Simulation summary

When interstitial La in LaSi2 [I41/amd] is calculated with RPBE + transition-state theory with r²SCAN vibrations (remark: the same calculation in r2SCAN missed its lab check on diffusion in compounds; its lowest form is La on Si's site plus Si interstitial; a lower path may exist), the log10 of the defect's own diffusion coefficient in cm²/s at 300 °C (in the basal plane) is -10.1.

When a H_i-C_Si pair in diamond cubic silicon [Fd-3m] (lowest-energy configuration for each charge state) is calculated with DD-r²SCAN, the lowest principal value of the elastic dipole (positive if it expands the crystal) (charge -1, Fermi level at the valence band top) is -14.4 eV, the middle principal value of the elastic dipole (positive if it expands the crystal) (charge -1, Fermi level at the valence band top) is -14.4 eV and the highest principal value of the elastic dipole (positive if it expands the crystal) (charge -1, Fermi level at the valence band top) is 6.3 eV.

When an F atom (bonded to Ta; F-Ta 1.87 Å; one of 4 alike) of intact adsorbed TaF5 on amorphous SiO2 surface at a coverage of 4.1 OH per nm² (adsorbed at an areal density of 0.69/nm²) is calculated with r²SCAN ΔSCF on r²SCAN+rVV10 geometries (remark: not checked against measurements; one small patch, and a learned potential made the glass; the surface is metastable, as it has a lower form), the core-level F 1s binding-energy shift (relative to F bonded to Ta in gaseous TaF5, 1.84 Å from its heavy neighbour) is -1.97 eV, the initial-state part of the F 1s shift (relative to F bonded to Ta in gaseous TaF5, 1.84 Å from its heavy neighbour) is -1.23 eV and the final-state (screening) part of the F 1s shift (relative to F bonded to Ta in gaseous TaF5, 1.84 Å from its heavy neighbour) is -0.74 eV.

When the etch step (*Ge)(*GeH)(*Si)Si(OH) + H2O(g) → (*GeH)(*Si)Si(OH)2 + *GeH (H2O breaking the Si-Ge back bond) on H/Si0.5Ge0.5(100)-(2×1) at a coverage of one H on each dimer atom (reacting Si initially bonded to O (1.66 Å), Si (2.36 Å), Ge (2.40 Å) and Ge (2.47 Å), breaking the 2.40 Å bond, cell area 1.22 nm²) is calculated with r²SCAN+rVV10 (remark: its k-points omit Γ, so the gap may be too wide; one random arrangement of the alloy), the theoretical gap of the thin slab with its surface states (before the step) is 1.63 eV, the theoretical gap of the thin slab with its surface states (at the transition state) is 1.48 eV and the theoretical gap of the thin slab with its surface states (with the products adsorbed) is 1.75 eV.

We ran r²SCAN with HSE06 band edges on Pt_i in wurtzite gallium nitride [P6_3mc] (remark: a lower state may be missing; a further charge may be stable) and found that its lowest stable charge is 0.00 e.

When cubic tungsten [Im-3m] is calculated with r2SCAN, the lattice constant a is 3.173 Å. In experiments on W (Im-3m), a = 3.165 Å (cubic, 293 K, asymmetric X-ray film method).

When gaseous Se(CF3)2 (name: bis(trifluoromethyl)selenium) is calculated with binary-encounter-Bethe (BEB) theory on Hartree-Fock orbitals with an ωB97M-V threshold (remark: not checked against measurements), the total electron-impact ionization cross section at 100 eV is 11.2 Å², the total electron-impact ionization cross section at 200 eV is 10.2 Å², the total electron-impact ionization cross section at 500 eV is 6.69 Å² and the total electron-impact ionization cross section at 1000 eV is 4.26 Å².

When H atom transfer from adsorbed CH2CHC to the Al-terminated RuAl(100) surface, leaving CHCHC* is calculated with harmonic transition-state theory on rev-vdW-DF2 (remark: this method missed its lab check on barriers), the log10 of the forward rate constant in s⁻¹ (200 °C) is 1.2, the log10 of the forward rate constant in s⁻¹ (300 °C) is 3.3, the log10 of the forward rate constant in s⁻¹ (400 °C) is 4.7 and the log10 of the backward rate constant in s⁻¹ (300 °C, per site at unit coverages) is 6.3.

We ran r²SCAN + one-dimensional multiphonon theory with HSE06 coupling on Ag_Si in 4H-silicon carbide (Si(h) site, total magnetization 3 μ_B (q = 0) and 2 μ_B (q = -1)) (remark: the spin is unsure; from an extrapolated curve; other routes probably dominate; such values missed their lab check badly, and real capture can be far faster) and found that its direct multiphonon capture cross-section at 300 K (electron capture at charge 0) is 5.2e-22 cm².

When gaseous SeF3 (name: selenium trifluoride) is calculated with binary-encounter-Bethe (BEB) theory on Hartree-Fock orbitals with an ωB97M-V threshold (remark: not checked against measurements), the peak total electron-impact ionization cross section is 5.84 Å² and the electron energy at the peak of the ionization cross section is 110 eV.

We ran RPBE//rev-vdW-DF2 on NH2* + O* → NH* + OH* on the N-terminated ε-TaN(10-11) surface (remark: not checked against measurements) and found that its reaction energy (each species adsorbed separately) is 0.53 eV.

When an O atom (bonded to 1 Ga and 2 Zn at 1.84 to 1.97 Å) in low-density amorphous InGaZnO4 (5.53 g/cm³) (no defects, quench #8) is calculated with LAK on r²SCAN geometries (remark: such values missed their lab check; a learned potential made the glass), the quadrupole coupling C_Q of ¹⁷O is 5.18 MHz.

When an excess oxygen atom in a-Mo2C (in one cell, at the highest saddle of the easiest endless path, with nearby atoms Mo 2.01, Mo 2.09, Mo 2.11, Mo 2.25, C 2.29, Mo 2.48 Å away, without zero-point energy) is calculated with PBEsol on rescaled r²SCAN geometries (remark: not checked against measurements; for H in metallic glasses such barriers are mostly above the measured ones; a learned potential made the glass), the activation energy of permeation (per atom, from triplet O2 gas) is -0.44 eV and the activation energy of diffusion is 2.19 eV.

When vtms adsorbed on Cu(111) (vtms: vinyltrimethylsilane, SiC5H12) is calculated with rev-vdW-DF2 (remark: this method missed its lab check on binding energies), the harmonic free energy of adsorption at 10 Pa (200 °C) is 0.71 eV, the harmonic free energy of adsorption at 10 Pa (300 °C) is 0.98 eV and the harmonic free energy of adsorption at 10 Pa (400 °C) is 1.24 eV.

When the reaction Zr* + 4 F* + 2 SiBr4(g) → Zr vacancy + ZrF2Br2(g) + 2 SiFBr3(g) at a top Zr atom (originally bonded to 6 F) on β-ZrF4(-111) (1.80 nm² cell) is calculated with r²SCAN+rVV10 (remark: this method missed its lab check on which materials etch), the overall reaction energy per atom removed is 2.00 eV.

We ran ωB97M-V//r²SCAN+rVV10 on EtNH2 adsorbed on hydroxylated monoclinic ZrO2(-111), with 4.5 bridging OH per nm² (coverage 0.75 per nm², intact) (remark: not checked against measurements) and found that its adsorption energy (negative if bound) is -1.41 eV.

When the aqueous species Co(O2)(H2O)5⁺ (octahedral, quintet, ligand bound by 1 O; ligand, in any protonation state: peroxide) is calculated with ωB97M-V/SMD//B3LYP-D4 with no outer waters (remark: a ligand is largely a radical, so the oxidation state is only formal), the HOMO energy is -8.764 eV, the LUMO energy (may be a diffuse state) is 0.017 eV, the continuum solvation energy is -397.5 kJ/mol and the dipole moment (about the center of mass) is 15.37 D.

When the reaction La* + F* + HCOOH(g) → La(HCOO)* + HF(g) at a top La atom (originally bonded to 9 F) on (0001) LaF3 surface (1.33 nm² supercell) is calculated with ωB97M-V//r²SCAN+rVV10 (remark: not checked against measurements), the reaction energy of the ligand's uptake is -0.06 eV.

We ran B3LYP-D4/C-PCM with no outer waters on the aqueous [In(C7H6N2)(OH)(H2O)4]²⁺ ion (octahedral, singlet, ligand bound by 1 ring N, protonated at ring N; ligand, in any protonation state: benzimidazole) and found that its O-H bond length of the most positive H is 0.972 Å, its zero-point energy is 609.3 kJ/mol and its coordination number of In is 6.

When the reaction RuCp(CO)2* → RuCp(CO)* + CO* on Ru(10-11) is calculated with harmonic transition-state theory on RPBE//rev-vdW-DF2, the log10 of the forward rate constant in s⁻¹ (200 °C) is 12.3, the log10 of the forward rate constant in s⁻¹ (300 °C) is 12.5, the log10 of the forward rate constant in s⁻¹ (400 °C) is 12.7 and the log10 of the backward rate constant in s⁻¹ (300 °C, per site at unit coverages) is 6.6.

When S migration by the interstitial mechanism in diamond-cubic Ge [Fd-3m] (path: the lowest for long-range travel, charge 0) is calculated with r2SCAN (remark: this method missed its lab check), the migration volume (positive if pressure raises the barrier) is 4.6 Å³, the slope of the migration barrier with tensile biaxial strain in the (001) plane (minimum over orientations) is -71 meV/%, the slope of the migration barrier with tensile biaxial strain in the (001) plane (maximum over orientations) is 47 meV/%, the slope of the migration barrier with tensile strain under uniaxial stress along [110] (minimum over orientations) is -66 meV/% and the slope of the migration barrier with tensile strain under uniaxial stress along [110] (maximum over orientations) is 47 meV/%.

When the gas-phase reaction Te(NiPr2)2 → Te(NHiPr)(NiPr2) + propene is calculated with CCSD(T)//PBE0-D3(BJ) (remark: not checked against measurements), the reaction enthalpy at 298 K is 61.3 kJ/mol.

When the Ni/Si-terminated NiSi(111) slab with Nb substituted for one of its top-layer Si atoms (unit cell with b < a < c) is calculated with rev-vdW-DF2, the height of Nb above the clean surface's top atoms is 0.01 Å, the displacement of Nb from the lattice site is 0.44 Å, the distance from Nb to the nearest Ni is 2.38 Å, the distance from Nb to the nearest Si is 2.63 Å, the Bader charge of Nb is 1.00 e and the largest displacement of a host atom is 0.62 Å.

When the reaction Si-H + HF → Si-F + H2 of one molecule with one Si-H bond in silicon-rich hydrogenated amorphous silicon nitride (SiN:H) with 13% H (modelled as Si52N56H16) (at one 1.48 Å bond picked as typical, with the attacked Si bonded to 1 H, 2 N and 1 Si, and the leaving H to 1 Si, in the product) is calculated with r²SCAN+rVV10 (remark: the glass is a bond-switching model), the Bader charge of the attacked Si is 1.95 e and the Bader charge of the molecule's F is -0.88 e.

When an isolated pair of neutral V and Zr atoms (lowest electronic state found, spin-unrestricted) is calculated with scalar-relativistic LDA (remark: unlike r2SCAN's), the net number of unpaired spins (1.6 Å apart) is 3.

When the etch reaction MgF2(s) + 2 Hhfac(g) → Mg(hfac)2(g) + 2 HF(g) of MgF2 bulk phase [P42/mnm] is calculated with rev-vdW-DF2//r²SCAN+rVV10 (remark: only r2SCAN+rVV10 has a lab check's verdict), the overall reaction energy per atom removed is 2.18 eV.

We ran r²SCAN+rVV10 on a surface Mo atom (bonded to 2 O and 10 Mo, and to O of the adsorbate; 1.1 Å below the adsorbate-free surface's top heavy atom) beside reacted HCOOH (split into CHO2 (on Mo) and H (on O)) on (110) surface of molybdenum with a 2×1 superstructure of oxygen in threefold hollows at half-monolayer coverage (adsorbed at an areal density of 0.89/nm²) (remark: other products may be lower) and found that its shortest bond length Mo-O is 2.04 Å, its longest bond length Mo-O is 2.06 Å, its shortest bond length Mo-Mo is 2.62 Å, its longest bond length Mo-Mo is 3.17 Å and its bond length Mo-O (to the adsorbate) is 2.47 Å.

When vacancy-mediated Cu diffusion in tetragonal molybdenum disilicide [I4/mmm] (on the Si sublattice, in a pair with one Si vacancy) is calculated with PBEsol on r²SCAN geometries (remark: not checked against measurements; a lower, disordered structure isn't counted; activation energies built on it missed their lab check), the migration barrier (within the (001) plane) is 0.37 eV, the upper bound on the migration barrier (in all three dimensions) is 1.81 eV and the top of the highest hop in which the guest moves (above the lowest guest-vacancy pair) is 0.37 eV.

When an isolated slab with 6 metal-atom layers built from bulk antipolar Pbca HfO2 in the (010) orientation (planes indexed using lattice constants 10.0, 5.2, 5.0 Å, after adsorption of 2 H2O on each face of the 50 Å² cell) is calculated with one-shot HSE06 on r²SCAN+rVV10 orbitals and geometries (remark: this method missed its lab check; sensitive to the arrangement of H; the k-mesh can miss a band edge), the ionisation energy (from the bulk band edge, mean of both faces) is 7.97 eV.

When the reaction CNH2* → CNH* + H* on Si-terminated ZrSi2(021) (axes c < a < b) is calculated with harmonic transition-state theory on optB88-vdW//rev-vdW-DF2 (remark: the same calculation in rev-vdW-DF2 missed its lab check on barriers), the log10 of the forward rate constant in s⁻¹ (200 °C) is 6.5, the log10 of the forward rate constant in s⁻¹ (300 °C) is 7.7, the log10 of the forward rate constant in s⁻¹ (400 °C) is 8.5 and the log10 of the backward rate constant in s⁻¹ (300 °C, per site at unit coverages) is 4.1.

We ran ωB97M-V/SMD//B3LYP-D4 on the acidic hydrolysis of SiH2(SiH3)–Br (a cluster model for Si after halogen-based etching) at its Si–Br bond by H3O⁺ in water (3 additional explicit water molecules, 1 M etchant, associative mechanism) (remark: this method missed its lab check; no saddle was found, so a constrained structure stands in for it; probably too high, as the hydronium must stay beside the bond) and found that its electronic energy of the first transition state relative to the separated reactants (Si-O forms) is -4.0 kJ/mol.

When the gas-phase dissociative electron attachment e⁻ + GeMe3Br → GeMe2Br⁻ + CH3 is calculated with PBE0-D3(BJ)//ωB97X-D3(BJ) (remark: not checked against measurements), the thermochemical threshold energy at 0 K is 1.29 eV.